Calculated properties

Formula, System, Theory, Remark, Result
O(2×2)/Ru(0001) surface with hcp-site O at 1/4 ML coverage, "S atom (bonded to 2 H, and to Ru of the surface) of intact adsorbed H2S, surface concentration Γ = 0.99 nm⁻²", RPBE ΔSCF on r2SCAN+rVV10 geometries, -, BE(S 2p3/2) relative to the Fermi edge with single-line experimental calibration 163.76 eV
a-HfO₂ (6.7 OH/nm²), "S atom (bonded to H and C, and to Hf of the surface) of intact adsorbed HexSH, surface concentration Γ = 0.84 nm⁻²", PBEsol ΔSCF on r2SCAN+rVV10 geometries, "its lab check passed, but had no case like this; one small patch, and a learned potential made the glass", sulfur 2p3/2 ionisation energy referred to the adsorbate-free surface's vacuum level after calibration against a single measured line 168.02 eV